DFT results

An O atom (bonded to 1 In and 2 Ga; 3.48 Å from the defect) at an O vacancy (charge 0; the missing O was bonded to 1 In, 1 Ga and 1 Zn; nearest metals Ga at 1.6 Å, In at 1.8 Å, Zn at 1.9 Å, Zn at 3.1 Å and Zn at 3.1 Å) in amorphous InGaZnO4 of low density (5.53 g/cm³) was studied in DFT (r2SCAN) (remark: not checked against measurements; a learned potential made the glass; includes a lasting rearrangement of the glass; with the core hole its sign may differ), where its initial-state O 1s binding-energy shift (relative to its element's mean in the defect-free film) equals -0.14 eV and its initial-state O 1s binding-energy shift (relative to the same atom without the defect) equals -0.43 eV.